First-principles data

Calculations on the (201) face of Sc₃Se₂S₂ (C2/m) with DFT (r2SCAN) yield a workfunction of 4.06 eV. With DFT-PBEsol, we obtain for the (100) face of NiYbC₂ (Amm2) a surface energy σ of 1.82 J/m2.